Computed values

| compound | space group | case | method | result |
|---|---|---|---|---|
| RbKLa2Te4 | C2/m | +1.5% uniaxial strain along [001], other dimensions held | PBE | calculated min. direct gap 1.823 eV |
| tetragonal LiCaSb | P4/nmm | +3% equibiaxial strain in (001), other strain components zero | WC | E(ε) − E(0) 13.10 meV/atom; average in-plane normal stress (+ tensile, − compressive) 2.626 GPa |
| orthorhombic MnFe2Co8Ni | Cmm2 | - | PBE | magnetic moment 1.79 μ_B/atom |
| orthorhombic CePtSi2 | Cmcm | +1% equibiaxial strain in (100), other strain components zero | PBE | magnetic moment 0.11 μ_B/atom |
| Mo3ReS6Se2 | P3m1 | - | r2SCAN+D3(BJ) | mean density of states in a window of roughly ±0.4 eV centred on E_F 0.234 states/eV per atom |
| tetragonal Mg2CdPI2Cl | P4/mmm | uniaxial strain ε = +1% along [001] | PBE | V/N 27.1 Å³ per atom |
| MgIn2N2F2 | F-43m | - | r²SCAN | enthalpy of formation -1.12 eV per atom |
| orthorhombic Pb2HfTiO6 | Amm2 | - | r²SCAN | calculated VBM–CBM gap 2.64 eV |